First-principles data

With r²SCAN, we obtain for Al on Hf's site next to La on Hf's site in HfO2 in Pca21 (remark: the host may rearrange around Al_Hf–La_Hf(0)) a metastable transition level above valence band (0/-1) of 0.85 eV.